1. NaSbBr4 (C2): r²SCAN+rVV10 shifted to the HSE06 gap refractive index at long wavelengths 2.14, electronic permittivity 4.60, refractive index at 589 nm 2.28, birefringence at long wavelengths 0.102, birefringence at 589 nm 0.122, Abbe number 11
2. AlBr2Cl (No. 38): r²SCAN+rVV10 shifted to the HSE06 gap refractive index at long wavelengths 1.84, electronic permittivity 3.38, refractive index at 589 nm 1.87, birefringence at long wavelengths 0.060, birefringence at 589 nm 0.064, Abbe number 39